{"formula": "V4Ir", "sg": "C2/m", "xc": "MACE-MPA-0 (machine-learned potential)", "formation energy from the elements [eV/atom]": -0.31}
{"formula": "Hg2Zn3S5", "sg": "R3m, no. 160", "xc": "vdW-DF3-opt1", "formation energy from the elements [eV/atom]": -0.58}